First-principles data

We ran DFT (r2SCAN) on monoclinic CaMg5AlGa [C2/c] and found that its bulk modulus B is 41 GPa.
We ran DFT-PBEsol on cubic HfAgZn2 [Fm-3m] and found that its bulk modulus B is 123 GPa.
When hexagonal Rh5Pt [P-62m] is calculated with DFT-PBEsol, the bulk modulus B is 292 GPa.
When TiZr3S6Se2 [R-3m] is calculated with DFT (r2SCAN), the bulk modulus B is 46 GPa.
We ran EAM (force field) on trigonal Fe3Co3Pd4 [P3m1] and found that its bulk modulus B is 162 GPa.
We ran hybrid DFT (HSE06) on cubic LaAu5 [F-43m] and found that its bulk modulus B is 117 GPa.
We ran SevenNet-l3i5 (machine-learned potential) on Sr2Hg2As3 [C2/m] and found that its bulk modulus B is 40 GPa.
When Ga6NP4As [P3m1] is calculated with GFN1-xTB (tight binding), the bulk modulus B is 68 GPa.